Simulation summary

| Compound | Case | Theory | Remark | Result |
|---|---|---|---|---|
| wurtzite-type ZnO with magnesium substituted on 50% of the cation sites | stress-free, Zn<sub>24</sub>Mg<sub>24</sub>O<sub>48</sub> SQS supercell, one configuration | LDA | the same calculation in HSE06 missed its lab check | calculated E<sub>g</sub> (counting any defect levels) 2.0 eV |
| wurtzite GaN with Ca on 25% of the cation sites and Si on 25% of the cation sites | stress-free, one quasi-random Ga24Ca12Si12N48 cell | r²SCAN | the same calculation in HSE06 missed its lab check | calculated E<sub>g</sub> (counting any defect levels) 1.8 eV |
| wurtzite-type Al<sub>0.75</sub>Sc<sub>0.25</sub>N with gallium substituted on 16.7% of the cation sites | (0001) film with ε<sub>xx</sub> = ε<sub>yy</sub> = 0% in the film plane, one Al<sub>28</sub>Sc<sub>12</sub>Ga<sub>8</sub>N<sub>48</sub> SQS supercell, all dipoles reversed together via the layered hexagonal structure | HSE06 on r2SCAN+rVV10 geometries | - | calculated E<sub>g</sub> (at the transition state) 3.0 eV |
| wurtzite-type Ga<sub>0.75</sub>Sc<sub>0.25</sub>N containing O at 6.25% of anion sites and charge-balancing cation vacancies at 2.08% of cation sites | stress-free, Ga<sub>35</sub>Sc<sub>12</sub>N<sub>45</sub>O<sub>3</sub> SQS supercell, one configuration | PBEsol | the same calculation in HSE06 missed its lab check | calculated E<sub>g</sub> (counting any defect levels) 1.7 eV |